tetragonal Si2GeSn in P-4m2 ((001) biaxial strain, ε_∥ = +2%, ε_⊥ = 0) was studied in DFT-PBEsol, where its strain energy per atom equals 9.086 meV/atom and its average in-plane stress (tensile positive) equals 2.909 GPa.
Within EAM (force field), MoSi2-type Ni2Ta ([110] axis strained uniaxially by +1%) (remark: doubtful: it relaxed to a cell whose proportions differ from the given one's by over 8%) is found to have a strain energy per atom of 0.607 meV/atom and a σ_uniaxial (tensile > 0) of 1.605 GPa.
beta-silicon carbide ((001)-plane biaxial strain: -3.6%) was studied in PET-OMAD-S (machine-learned potential), where its strain energy per atom equals 36.54 meV/atom and its average in-plane stress (tensile positive) equals -16.52 GPa.
Within PET-OMat-S (machine-learned potential), trigonal AlYN2 in P3m1 ((0001) biaxial strain, ε_∥ = +2%, ε_⊥ = 0) is found to have a strain energy per atom of 9.916 meV/atom and an average in-plane stress (tensile positive) of 5.225 GPa.
wurtzite SiGe ((0001)-plane biaxial strain: +1.2%) was studied in DFT (LDA), where its strain energy per atom equals 3.912 meV/atom and its average in-plane stress (tensile positive) equals 2.484 GPa.
tetragonal AlScN2 in P-4m2 ((001) biaxial strain, ε_∥ = +2%, ε_⊥ = 0) was studied in DFT (LDA), where its strain energy per atom equals 10.77 meV/atom and its average in-plane stress (tensile positive) equals 6.928 GPa.
Within DFT-PBEsol, O3-RhNaO2 ((0001) biaxial strain, ε_∥ = +3%, ε_⊥ = 0) is found to have a strain energy per atom of 20.81 meV/atom and an average in-plane stress (tensile positive) of 10.05 GPa.
galena (PbS) in Fm-3m (+3% biaxial strain in the (111) plane, other dimensions held) was studied in DFT-PBEsol, where its strain energy per atom equals 17.68 meV/atom and its average in-plane stress (tensile positive) equals 3.525 GPa.
zinc-blende InP in F-43m (+2.4% uniaxial strain along [110], other dimensions held) was studied in GFN1-xTB (tight binding), where its strain energy per atom equals 4.983 meV/atom and its σ_uniaxial (tensile > 0) equals 2.462 GPa.
Within MEAM (force field), titanium nitride ([001] axis strained by +3.6%, remaining dimensions unchanged) is found to have a strain energy per atom of 21.74 meV/atom and a σ_uniaxial (tensile > 0) of 19.14 GPa.
layered RhLiO2 in R-3m ([11-20] axis strained uniaxially by -0.8%) was studied in PET-OMat-S (machine-learned potential), where its strain energy per atom equals 0.311 meV/atom and its σ_uniaxial (tensile > 0) equals -1.278 GPa.
Within DFT-PBEsol, rhombohedral KO3Br in R3m ((0001) biaxial strain, ε_∥ = +3.6%, ε_⊥ = 0) is found to have a strain energy per atom of 6.147 meV/atom and an average in-plane stress (tensile positive) of 1.736 GPa.